DFT results

[PBEsol] SnBrI, free-standing 2D crystal, same cell size and shape as PbBrI: effective mass of electrons = 0.29 m0
[revTPSS] CaSnPbCl6 in P312, -2.4% (0001) biaxial strain: effective mass of electrons = 0.63 m0
[PBE] cubic ZrO2 in Fm-3m, under 7.5 GPa pressure: effective mass of electrons = 0.78 m0
[LDA] ordered Sr0.5Ba0.5F2 in P4/mmm: effective mass of electrons = 0.53 m0
[PBEsol] LaLuAl2O6 in R32, uniaxially strained by +2% along [0001]: effective mass of electrons = 1.55 m0
[PBEsol] ordered Ga0.75Al0.25P0.875As0.125 in P3m1, +2.25% (0001) biaxial strain: effective mass of electrons = 0.17 m0
[PBEsol] NaMnF3 in Pm-3m: effective mass of electrons = 0.55 m0
[PBEsol] B3NP2 in P3m1, uniaxially strained by +0.75% along [11-20]: effective mass of electrons = 0.41 m0
[PBE] CuAu-I Ga0.5Al0.5As, -0.5% (001) biaxial strain: effective mass of electrons = 0.06 m0
[PBE] PbSnO2, free-standing 2D crystal, isotropic in-plane strain of +0.8%: effective mass of electrons = 0.52 m0
[GFN1-xTB (tight binding)] SnSi5Ge6 in C2, uniaxially strained by +2% along [010] (remark: doubtful): effective mass of electrons = 0.25 m0
[PBE] BaPbTi2O6 in Pmm2, +1.6% biaxial strain in the (010) plane, other dimensions held (remark: doubtful: it relaxed to a cell whose proportions differ from the given one's by over 8%): effective mass of electrons = 0.90 m0